DFT results

compound & symmetry & case & theory & remark & result & measured \\
\hline
Zr3Te2S4 & P3m1 & - & DFT-r2SCAN & - & shear modulus 16 GPa; Young's modulus 39 GPa & - \\
tetragonal NaNi$_{47}$Cu$_{16}$ & I4/mmm & - & DFT-r2SCAN & - & largest atomic moment 0.70 μB; magnetisation 0.46 T; size of the spin polarisation at Fermi level 62 %; lead of parallel spins over the best other order 17 meV per magnetic atom & - \\
orthorhombic NaHoHf$_2$O$_6$ & Imm2 & - & G0W0 from r2SCAN & 4f levels left out & calculated band gap by G0W0 6.71 eV & - \\
C11b molybdenum disilicide & - & - & r2SCAN+rVV10 & - & energy of formation -0.50 eV per atom & formation enthalpy = -31.48 kcal/mol (298 K) \\
rhombohedral Nb$_4$Au & R$\bar{3}$m & (01$\bar{1}$2) surface plane & DFT-r2SCAN & - & work function 3.67 eV & - \\
tetragonal LiSr$_2$Ga$_7$ & P$\bar{4}$m2 & (1 0 1) surface plane & DFT-r2SCAN & - & surface energy 0.86 J/m² & - \\
monoclinic Hf$_5$ZrN$_5$ & C2/m & Fe$_{\mathrm{i}}$ & DFT-r2SCAN & - & binding energy of one added Fe atom -3.14 eV; volume that one added Fe atom takes up 12.0 Å³; change of the cell's net moment with one Fe atom added 0.00 μB & - \\
Ca$_3$Al$_2$Ge$_3$O$_{12}$ garnet & - & - & DFT-r2SCAN & - & volume 11.1 Å³ per atom & - \\
triclinic Mg$_7$NiIn$_8$F$_{40}$ & P$\bar{1}$ & - & DFT-r2SCAN & - & shear modulus 41 GPa; Young's modulus 109 GPa & - \\
tetragonal KAu$_2$Bi$_2$ & I4/mmm & ISPIN = 1 & DFT-r2SCAN & - & volume 29.6 Å³ per atom & - \\
Ho2SiI2 & R-3m & - & r2SCAN+D4 & - & density 6.32 g/cm³; energy above competing phases -27 meV/atom & - \\
rhombohedral YO (yttrium monoxide) & R$\bar{3}$m & - & DFT-r2SCAN & - & bulk modulus 113 GPa & - \\
NaInO2 & R-3m & - & DFT-r2SCAN & - & density 5.70 g/cm³; energy above competing phases -171 meV/atom; cohesive energy 4.17 eV/atom & - \\
pyrochlore neodymium ruthenate & - & - & DFT-r2SCAN & - & density 7.16 g/cm³; energy above competing phases 1 meV/atom & - \\
monoclinic Sr$_7$ZnTi$_{12}$O$_{32}$ & Cm & - & DFT-HSE06 & - & energy of formation -3.16 eV per atom & - \\
orthorhombic Zn$_2$GeAs$_4$ & Pnma & (1 0 1) surface plane & DFT-r2SCAN & - & surface energy 0.53 J/m² & - \\
Cr3VO6 & R3 & - & r2SCAN+U & - & net moment 0.10 μB per atom & - \\
Ni-diopside (CaNiSi$_2$O$_6$) & - & - & DFT-HSE06 & - & calculated least direct gap 6.01 eV; density 3.79 g/cm³; energy above competing phases 2 meV/atom & - \\
Ni7Cu2 & P-3m1 & - & DFT-r2SCAN & - & density 9.28 g/cm³; energy above competing phases 12 meV/atom; cohesive energy 4.47 eV/atom; states at Fermi level 0.98 per eV per atom & - \\
Ca2MgO3 & P-3m1 & Sr on Ca's site & r2SCAN, against HSE06's band edges & - & defect's donor level, below the conduction-band bottom 5.22 eV; defect's deepest level, from the nearer band edge 0.51 eV & - \\
monoclinic CuScSeS & C2/m & - & DFT-HSE06 & - & calculated least direct gap 1.73 eV; calculated band gap with spin-orbit coupling 1.58 eV & - \\
monoclinic BaMn$_8$O$_{16}$ & P2/c & - & r2SCAN+U & - & largest atomic moment 3.22 μB; magnetisation 0.00 T; lead of parallel spins over the best other order -3 meV per magnetic atom & - \\
GeSiS4 & I-4 & - & an optimally tuned hybrid (PBE-based) & - & tuned share of exact exchange at short range 29.8 %; spread of the Wannier function that it's tuned on 1.95 Å² & - \\
triclinic CaMn$_4$Si$_5$O$_{15}$ & P$\bar{1}$ & - & r2SCAN+U & - & energy of formation -2.85 eV per atom & - \\